A (10-10) slab of Au5Cu [P-62m, #189] (thickness t = 17.0 Å) was studied in r2SCAN-L (remark: doubtful: it includes the strain energy of another functional's geometry), where its E_surf equals 0.91 J/m2. The (11-20) surface of Hf4GePN2 [P-6m2] (8.2 Å film) was studied in r2SCAN, where its E_surf equals 1.87 J/m2. Within r2SCAN+SOC, a (11-20) slab of YTlGeBr6 [P312, #149] (thickness t = 10.8 Å) (remark: doubtful: it includes the strain energy of another functional's geometry) is found to have an E_surf of 0.18 J/m2. The (100) surface of RbAuS2 [Cmcm] (11.4 Å film) was studied in HSE06, where its E_surf equals 0.16 J/m2.